Computed values

With r²SCAN, we obtain for an O atom (bonded to 3 In; 3.86 Å from the defect) at an O vacancy (charge +2; the missing O was bonded to 3 In; nearest metals In at 2.3 Å, In at 2.4 Å, In at 3.0 Å, Ga at 3.5 Å and In at 3.6 Å) in amorphous InGaZnO4 of low density (5.53 g/cm³) (remark: not checked against measurements; a learned potential made the glass; includes a lasting rearrangement of the glass; without the cell's charged background, about 0.2 eV higher per unit of positive charge; with the core hole its sign may differ) an initial-state contribution to the O 1s binding energy shift from the average over O atoms in the defect-free film of -0.85 eV and an O 1s binding energy shift in the initial-state approximation, relative to the same atom without the defect of -0.17 eV.